{"compound": "BaCaSeTe", "space_group": "Cm", "method": "vdW-DF", "remark": "doubtful: it includes the strain energy of another functional's geometry", "energy relative to the R3m order [meV/atom]": 10.01}
{"compound": "TaTi₃V₆W₂", "space_group": "R3̄m", "system": "ordered R3̄m structure with 38% unlike-atom pairs", "method": "HSE06", "remark": "doubtful: it includes the strain energy of another functional's geometry", "energy relative to the R3m order [meV/atom]": -1.235}